Simulation summary

Compound & Space group & Theory & Result \\
\hline
Li$_{2}$YInBr$_{6}$ & R3, no. 146 & hybrid DFT (HSE06) & calculated smallest direct gap 4.02 eV; calculated band gap in the presence of spin-orbit coupling 3.89 eV \\
Pt$_{7}$Bi & Fm$\bar{3}$m, no. 225 & DFT (r2SCAN) & electron occupation of the 5d subshell per platinum atom 9.0; Pt 5d-band center vs. E$_{F}$ (occupied states) -3.22 eV; electron occupation of the 6s subshell per bismuth atom 1.8; Bi 6s-band center vs. E$_{F}$ (occupied states) -11.48 eV; electron occupation of the 6p subshell per bismuth atom 2.8; Bi 6p-band center vs. E$_{F}$ (occupied states) -6.02 eV \\